DFT results

With r2SCAN ΔSCF on r2SCAN+rVV10 geometries, we obtain for a surface Co atom (bonded to 9 Co, and to C of the adsorbate; level with the adsorbate-free surface's top heavy atom; one of 3 alike) beside the adsorbed product of the step AlMe3 → AlMe2* + Me* on pristine cobalt (0001) substrate (adsorbed at an areal density of 1.19/nm²) (remark: its lab check passed, but had no case like this; the product may have lower forms; about the mean of a spin-split line) a ΔBE(Co 2p3/2) vs. the substrate peak of -0.07 eV, an initial-state Co 2p3/2 chemical shift referenced to the substrate signal of -0.10 eV and a ΔBE_final(Co 2p3/2) vs. substrate peak of 0.03 eV.